First-principles data

At the DFT (r2SCAN) level, CaMg3Ag2 (space group P63/mmc) shows a ratio of absorption cross-section to particle volume for a small sphere suspended in water at wavelengths of 400 to 700 nm of 16 μm²/μm³ and a ratio of absorption cross-section to particle volume for a small sphere suspended in water at wavelengths of 700 to 1350 nm of 3.5 μm²/μm³.